Computed values

With HSE06 hybrid DFT, we obtain for a Ga dangling bond back-bonded to three N atoms near the interface of SiO₂ on the polar faces of Al₀.₂₅Ga₀.₇₅N (0.6 Å into the Al0.25Ga0.75N from interface 1, the metal face, (0001), of Al0.25Ga0.75N against SiO2, total charge 0, reaction: among the atoms of Ga• + HF, a step that breaks O-H and forms O-H) (remark: one path at one site in one model; a more direct path may be much lower; not checked against measurements) an E_a,rev of 0.75 eV.

With r2SCAN+rVV10, we obtain for an O vacancy near the interface of orthorhombic Hf₀.₅Zr₀.₅O₂(100) on amorphous SiO₂ (5.0 Å into the amorphous SiO2 from interface 1, total charge 0, reaction: Si-Si + H2O → Si-OH + H-Si) (remark: one path at one site in one model; may include a change elsewhere in the stack; the products have a lower arrangement; not checked against measurements) an E_a,rev of 2.52 eV.

Calculations on the etch step *Hf + *OH + HF(g) → *Hf-F + H2O(g) (HF turning OH into H2O) on aminated (001) surface of monoclinic HfO₂, with 3.8 bridging NH₂ and 3.8 bridging OH per nm² (1.06 nm² cell) with HSE06-D3(BJ)//r2SCAN+rVV10 (remark: not checked against measurements; other bonds change too; the surface is metastable, as it has a lower form) yield a reverse activation energy from the adsorbed products of 0.32 eV and an overall energy barrier, desorption included (largest energy rise from any state to any later state) of 0.35 eV.

With rev-vdW-DF2//r2SCAN+rVV10, we obtain for the reaction O-H* + O-Sn(NMe2)3* → (O)2Sn(NMe2)2* + HNMe2 (later ligand exchange; following O-H* + Sn(NMe2)4 → O-Sn(NMe2)3* + HNMe2; the grafted Sn is bonded to two O of the surface) on amorphous InGaZnO4 with 6.9 OH per nm² (1.16 nm² cell) (remark: r2SCAN+rVV10 missed its lab check on barriers; one patch of a glass that a learned potential made; other bonds change too) a reverse activation energy from the adsorbed products of 0.07 eV and an overall activation energy, largest rise from any state to a later one, with desorption included of 2.15 eV.